DFT (r2SCAN) gives Se_Bi (12-fold site) in Bi2Ba5O2 (space group P4/mmm, No. 123) (1 out of 8) a lattice constant a of 5.351 Å, a lattice constant c of 10.88 Å, a mean distance from the doped site to its 12 nearest neighbours of 3.703 Å and a change in volume per atom of 0.327 %.
DFT (r2SCAN) predicts that Zr2S3 (space group R-3, No. 148) has a lattice constant a of 6.270 Å and a lattice constant c of 18.59 Å.
DFT (r2SCAN) gives As_N in delta-tungsten mononitride (1 out of 18) a lattice constant a of 2.898 Å, a lattice constant c of 2.915 Å, a mean distance from the doped site to its 6 nearest neighbours of 2.411 Å and a change in volume per atom of 4.077 %.
DFT (r2SCAN) gives P_Ge (site 1 of 4) in Ge2Si (space group P-3m1, No. 164) (1 out of 24) a lattice constant a of 3.946 Å, a lattice constant c of 19.27 Å, a mean distance from the doped site to its 4 nearest neighbours of 2.352 Å and a change in volume per atom of -0.637 %.
DFT (r2SCAN) predicts that CrTi4CN4 (space group R3m, No. 160) has a lattice constant a of 3.001 Å and a lattice constant c of 36.53 Å.
DFT (r2SCAN) predicts that Pb_Ga in Ga2La (space group Fd-3m, No. 227) (dopant: Pb, 3.12%) has a lattice constant a of 8.081 Å, a mean distance from the doped site to its 6 nearest neighbours of 2.990 Å and a change in volume per atom of 1.558 %.
DFT (r2SCAN) predicts that Cu2HfSi2 (space group I4/mmm, No. 139) has a lattice constant a of 3.713 Å, a lattice constant c of 10.17 Å, a density of 8.567 g/cm³, a mean distance to the nearest neighbour of 2.409 Å and a shortest distance between two atoms of 2.260 Å.
DFT (r2SCAN) predicts that O_N (site 3 of 4) in Nb3Ta4N7 (space group P-6m2, No. 187) (dopant: O, 14.3%) has a lattice constant a of 2.935 Å, a lattice constant c of 20.46 Å, a mean distance from the doped site to its 6 nearest neighbours of 2.321 Å and a change in volume per atom of 0.819 %.
DFT (r2SCAN) gives Ba5SrMg4 (space group P4/mmm) a lattice constant a of 4.389 Å and a lattice constant c of 23.93 Å.
DFT (r2SCAN) predicts that RhRuZrHf (space group F-43m, No. 216) has a lattice constant a of 6.507 Å, a density of 11.42 g/cm³, a mean distance to the nearest neighbour of 2.818 Å and a shortest distance between two atoms of 2.818 Å.
DFT (r2SCAN) gives ordered Hf2BiSb0.5P0.5 (space group P-3m1, No. 164) a lattice constant a of 3.958 Å and a lattice constant c of 13.58 Å.
DFT (r2SCAN) gives LaCu4Ga6 (space group P-6m2) a lattice constant a of 7.058 Å and a lattice constant c of 4.077 Å.
DFT (r2SCAN) predicts that Ir2MnTe6 (space group C2/m) has a lattice constant a of 20.12 Å, a lattice constant b of 4.028 Å, a lattice constant c of 5.595 Å, a density of 8.823 g/cm³, a mean distance to the nearest neighbour of 2.658 Å and a β of the conventional cell of 90.40 °.
DFT (r2SCAN) predicts that Zn_Li (next to 4 Li and 4 Ni) in InNiLi2 (space group F-43m, No. 216) (1 out of 16) has a lattice constant a of 6.150 Å, a mean distance from the doped site to its 8 nearest neighbours of 2.610 Å and a change in volume per atom of -0.366 %.
DFT (r2SCAN) predicts that Ni5Sb2 (space group P-1, No. 2) has a lattice constant a of 5.402 Å, a lattice constant b of 6.076 Å and a lattice constant c of 6.961 Å.
hybrid DFT (HSE06) gives Cu_Ag in silver aluminum disulfide (AgAlS2) (space group R-3m, No. 166) (dopant: Cu, 7.69%) a lattice constant a of 3.541 Å, a lattice constant c of 21.75 Å, a mean distance from the doped site to its 2 nearest neighbours of 2.209 Å and a change in volume per atom of -0.434 %.
DFT (r2SCAN) gives Ni2PtZr2 (space group P4/mbm, No. 127) a lattice constant a of 6.900 Å, a lattice constant c of 3.305 Å, a density of 10.45 g/cm³, a mean distance to the nearest neighbour of 2.533 Å and a shortest distance between two atoms of 2.424 Å.
DFT (r2SCAN) predicts that Pt_Si in FeB-type titanium monosilicide (1 out of 16) has a lattice constant a of 6.553 Å, a lattice constant b of 3.649 Å, a lattice constant c of 5.006 Å, a mean distance from the doped site to its 9 nearest neighbours of 2.612 Å and a change in volume per atom of 1.508 %.
DFT (r2SCAN) gives Bi substituting for Te (next to 1 Ag, 1 Cu and 2 In) in Ag3CuIn4Te8 (space group P-4) (1 in 16) a lattice constant a of 6.413 Å, a lattice constant c of 12.92 Å, a mean distance from the doped site to its 4 nearest neighbours of 2.812 Å and a change in volume per atom of 0.284 %.
DFT-PBEsol predicts that NiBa2O4 (space group Fmmm, No. 69) has a lattice constant a of 5.548 Å, a lattice constant b of 5.554 Å, a lattice constant c of 12.83 Å, a density of 6.677 g/cm³, a mean distance to the nearest neighbour of 2.133 Å and a mean distance from Ba to its 9 nearest neighbours of 2.723 Å.
DFT-PBEsol gives a (010) slab of dicalcium manganate (Ca2MnO4) (approximately 14 Å thick, indexed in the unit cell of the ordered structure) a lattice constant a of 3.090 Å, a lattice constant b of 5.641 Å, a mean distance to the nearest neighbour of 2.001 Å and a height between the outermost atoms of 12.61 Å.
DFT-PBEsol gives Zn_Pt in L10 PtNi (space group P4/mmm, No. 123) (1 out of 16) a lattice constant a of 2.675 Å, a lattice constant c of 3.567 Å, a mean distance from the doped site to its 12 nearest neighbours of 2.605 Å and a change in volume per atom of -0.582 %.
DFT (r2SCAN) gives Cl_S (site 1 of 3) in CdBa2S3 (space group Pnma, No. 62) (1 out of 24) a lattice constant a of 8.966 Å, a lattice constant b of 4.410 Å, a lattice constant c of 17.37 Å, a mean distance from the doped site to its 2 nearest neighbours of 2.758 Å and a change in volume per atom of 0.702 %.
DFT (r2SCAN) predicts that lithium metatitanate (Li2TiO3) (space group C2/c, No. 15) has a lattice constant a of 5.146 Å, a lattice constant b of 8.573 Å and a lattice constant c of 5.032 Å.